We ran LDA on a two-dimensional (2D) nanosheet of ZrSSe (remark: doubtful: the result may have an error that comes from the set-up or the analysis) and found that its average electron effective mass is 0.39 m0.
We ran PBEsol on Tl$_3$Cl$_2$Br (P$\bar{6}$m2) and found that its average electron effective mass is 0.25 m0.
We ran r2SCAN on Ge$_2$Sn$_3$O$_{10}$ (Cmmm) and found that its average electron effective mass is 0.22 m0.
We ran PBE on PbSi$_4$C$_5$ (R3m) and found that its average electron effective mass is 0.37 m0.
We ran PBEsol on TiSiC$_2$ (R3m) (+1% biaxial strain in the (0001) plane) (remark: doubtful) and found that its average electron effective mass is 0.77 m0.
We ran LDA on In3GaTeSe3 (Cm) (-1% uniaxial strain along [001]) (remark: doubtful: the gap is so narrow that the bands may be inverted) and found that its average electron effective mass is 0.06 m0.
When Ba2InTaO6 (Fm-3m) is calculated with LAK (remark: doubtful), the average electron effective mass is 2.53 m0.
We ran r2SCAN on TeMoO$_6$ (P4/mbm) (remark: doubtful) and found that its average electron effective mass is 0.21 m0.
We ran PBE on Li$_2$TaNbS$_6$ (R3) and found that its average electron effective mass is 0.56 m0.
When Ta$_2$O$_5$ (Pmm2) (+1.6% biaxial strain in the (001) plane) is calculated with PBE, the average electron effective mass is 0.55 m0.
When InGaPAs (I2$_1$2$_1$2$_1$) (-1.5% uniaxial strain along [010], other dimensions held) is calculated with PBEsol, the average electron effective mass is 0.04 m0.
When Ge3SiO8 (R-3) (+1.6% uniaxial strain along [1-100]) is calculated with PBE+D3, the average electron effective mass is 0.19 m0.
We ran PW91 on PbTiO$_2$S (P4mm) (remark: doubtful) and found that its average electron effective mass is 0.89 m0.
We ran PBE on In$_2$GaAlO$_6$ (P$\bar{6}$m2) and found that its average electron effective mass is 0.21 m0.
When Bi$_2$GaInS$_6$ (P$\bar{6}$m2) (+3% uniaxial strain along [0001], other dimensions held) is calculated with PBEsol, the average electron effective mass is 0.42 m0.
When Mg$_7$ZnO$_8$ (P2/m) (at 1.5 GPa) is calculated with PBE+D3(BJ), the average electron effective mass is 0.34 m0.
When WMo$_3$S$_3$Se$_5$ (P3m1) is calculated with GLLB-SC, the average electron effective mass is 0.66 m0.
When Ba$_3$SrTa$_2$O$_9$ (P$\bar{3}$m1) (-4.5% biaxial strain in the (0001) plane) is calculated with GLLB-SC, the average electron effective mass is 0.73 m0.
When Ge$_2$Si$_3$ (Cm) is calculated with GLLB-SC, the average electron effective mass is 0.24 m0.
When LiNbS3 (R3c) (-1.5% biaxial strain in the (0001) plane) is calculated with PBE, the average electron effective mass is 0.66 m0.
We ran PBE on Sn$_2$GeSiO$_6$ (R3) and found that its average electron effective mass is 0.84 m0.
When In6AlGaSe8 (Amm2) is calculated with r2SCAN, the average electron effective mass is 0.44 m0.
When In$_2$GaAlS$_6$ (Cm) is calculated with LDA, the average electron effective mass is 0.17 m0.
We ran PBE on In$_4$GaP$_4$As (Cm) (-1% biaxial strain in the (001) plane) and found that its average electron effective mass is 0.05 m0.
When YSc$_2$In$_2$N$_5$ (Cm) is calculated with r²SCAN+rVV10, the average electron effective mass is 0.47 m0.
When CdHgMg$_2$Se$_4$ (Pmm2) is calculated with PBEsol+D3, the average electron effective mass is 0.09 m0.
We ran PBE+D3(BJ) on InGa3Te4 (P3m1) (remark: doubtful: the gap is so narrow that the bands may be inverted) and found that its average electron effective mass is 0.35 m0.
We ran LDA on CuNbO$_3$ (R$\bar{3}$c) (-3.6% uniaxial strain along [1-100], other dimensions held) (remark: doubtful) and found that its average electron effective mass is 0.48 m0.
When Hf$_3$ZrO$_8$ (Pmm2) is calculated with PBE, the average electron effective mass is 0.91 m0.
When LaY$_3$O$_6$ (Cm) (+1.6% uniaxial strain along [001], other dimensions held) is calculated with PBEsol (remark: doubtful), the average electron effective mass is 1.10 m0.
We ran GLLB-SC on a sheet of SnGeBi4Te8 (+3% uniaxial strain in its plane, at right angles to a shortest lattice vector) and found that its average electron effective mass is 0.13 m0.
We ran r²SCAN+rVV10 on monoclinic Ge4SSeTe2 (#6) and found that its average electron effective mass is 0.34 m0.